Calculated properties

Calculations on Ca6Ge2N in #225 with r2SCAN meta-GGA yield an average Bader volume of Ca of 16.0 Å³, an average Bader volume of Ge of 51.1 Å³ and an average Bader volume of N of 17.5 Å³.

Calculations on Sr2Cu6Al3 in R-3c with r2SCAN meta-GGA yield an average Bader volume of Sr of 18.1 Å³, an average Bader volume of Cu of 20.7 Å³ and an average Bader volume of Al of 11.1 Å³.

Calculations on LaAg2MnCl8 in #2 with r²SCAN+U+rVV10 yield an average Bader volume of Ag of 20.6 Å³, an average Bader volume of La of 21.2 Å³, an average Bader volume of Mn of 9.7 Å³ and an average Bader volume of Cl of 27.9 Å³.

With r2SCAN meta-GGA, we obtain for TaAsO4 in P-1 an average Bader volume of Ta of 9.4 Å³, an average Bader volume of As of 15.1 Å³ and an average Bader volume of O of 14.3 Å³.

Calculations on SrCa7Mn8O21 in #1 with r²SCAN+U yield an average Bader volume of Sr of 15.6 Å³, an average Bader volume of Ca of 11.7 Å³, an average Bader volume of Mn of 8.7 Å³ and an average Bader volume of O of 12.9 Å³.

Calculations on Mn(HF2)2 in #70 with r²SCAN+U yield an average Bader volume of Mn of 9.6 Å³, an average Bader volume of H of 0.8 Å³ and an average Bader volume of F of 13.4 Å³.

With r²SCAN+rVV10, we obtain for Cs3IBr in #11 an average Bader volume of Cs of 56.6 Å³, an average Bader volume of I of 64.0 Å³ and an average Bader volume of Br of 51.0 Å³.

With r²SCAN+U, we obtain for Sr4LaMn5O13 in P2/m an average Bader volume of Sr of 15.4 Å³, an average Bader volume of La of 18.0 Å³, an average Bader volume of Mn of 8.9 Å³ and an average Bader volume of O of 12.5 Å³.

Calculations on Na3PaPu3Se8 in #166 with r²SCAN+rVV10 yield an average Bader volume of Na of 9.7 Å³, an average Bader volume of Pa of 21.0 Å³, an average Bader volume of Pu of 21.7 Å³ and an average Bader volume of Se of 37.9 Å³.

Calculations on Fe2CoRh in #123 with r2SCAN meta-GGA yield an average Bader volume of Fe of 10.7 Å³, an average Bader volume of Co of 12.1 Å³ and an average Bader volume of Rh of 16.2 Å³.

With r2SCAN meta-GGA, we obtain for MgInAlS4 in I-4 an average Bader volume of Mg of 6.4 Å³, an average Bader volume of In of 18.8 Å³, an average Bader volume of Al of 5.2 Å³ and an average Bader volume of S of 34.5 Å³.

Calculations on BaDyCuTe3 in #63 with r²SCAN+rVV10 yield an average Bader volume of Ba of 28.0 Å³, an average Bader volume of Dy of 17.3 Å³, an average Bader volume of Cu of 16.2 Å³ and an average Bader volume of Te of 40.9 Å³.

Calculations on GeSb4Se4 in #164 with r²SCAN+rVV10 yield an average Bader volume of Ge of 18.4 Å³, an average Bader volume of Sb of 27.6 Å³ and an average Bader volume of Se of 28.9 Å³.

Calculations on Cs6Po2Se in #71 with r²SCAN+rVV10 yield an average Bader volume of Cs of 43.6 Å³, an average Bader volume of Po of 71.3 Å³ and an average Bader volume of Se of 53.1 Å³.

Calculations on BaNi2Zn in #51 with r2SCAN meta-GGA yield an average Bader volume of Ba of 27.7 Å³, an average Bader volume of Ni of 14.5 Å³ and an average Bader volume of Zn of 24.3 Å³.

Calculations on Na2In in C2221 with r2SCAN meta-GGA yield an average Bader volume of Na of 13.4 Å³ and an average Bader volume of In of 61.1 Å³.

With r2SCAN meta-GGA, we obtain for KAu4Sn2 in #120 an average Bader volume of K of 21.7 Å³, an average Bader volume of Au of 24.6 Å³ and an average Bader volume of Sn of 22.8 Å³.

With r2SCAN meta-GGA, we obtain for La2Y3Rh2 in C2/m an average Bader volume of La of 30.2 Å³, an average Bader volume of Y of 23.0 Å³ and an average Bader volume of Rh of 34.2 Å³.

Calculations on Pd5Pt5In2 in C2/m with r2SCAN meta-GGA yield an average Bader volume of Pd of 15.1 Å³, an average Bader volume of Pt of 17.2 Å³ and an average Bader volume of In of 13.5 Å³.

With r2SCAN meta-GGA, we obtain for Li3CrO4Cl in #129 an average Bader volume of Li of 3.3 Å³, an average Bader volume of Cr of 7.0 Å³, an average Bader volume of Cl of 27.8 Å³ and an average Bader volume of O of 15.8 Å³.

With r²SCAN+U, we obtain for MnV3(PO4)6 in #1 an average Bader volume of Mn of 6.5 Å³, an average Bader volume of V of 6.3 Å³, an average Bader volume of P of 2.8 Å³ and an average Bader volume of O of 15.2 Å³.

With r2SCAN meta-GGA, we obtain for TaNb4V in #164 an average Bader volume of Ta of 19.5 Å³, an average Bader volume of Nb of 17.9 Å³ and an average Bader volume of V of 13.8 Å³.

With r2SCAN meta-GGA, we obtain for Mg3CuGa12 in P4/mmm an average Bader volume of Mg of 6.2 Å³, an average Bader volume of Cu of 14.2 Å³ and an average Bader volume of Ga of 20.2 Å³.

Calculations on Sr2SiSe2S2 in #11 with r²SCAN+rVV10 yield an average Bader volume of Sr of 19.1 Å³, an average Bader volume of Si of 6.5 Å³, an average Bader volume of Se of 37.4 Å³ and an average Bader volume of S of 29.7 Å³.